With HSE, we obtain for NaCl-type MgSe a magnetic moment of 0.00 μB per atom.

With HSE, we obtain for Ca2HgAsP in Cmc21 a magnetic moment of 0.00 μB per atom.

Calculations on H4 Li2 Pt1 in #139 with r²SCAN+rVV10 yield a magnetic moment of 0.00 μB per atom.

With r²SCAN, we obtain for Mo3O6(BO3)2 in P31m a magnetic moment of 0.00 μB per atom.

Calculations on Se5 Sr1 Y4 in #166 with r²SCAN+rVV10 yield a magnetic moment of 0.00 μB per atom.

With r²SCAN+rVV10, we obtain for Li13(PNO3)(PO4)3 in Pm a magnetic moment of 0.00 μB per atom.

Calculations on Ga3 H1 Mo2 Ti3 in #193 with r²SCAN yield a magnetic moment of 0.00 μB per atom.

Calculations on H4 Na1 Pd3 in #65 with r²SCAN yield a magnetic moment of 0.00 μB per atom.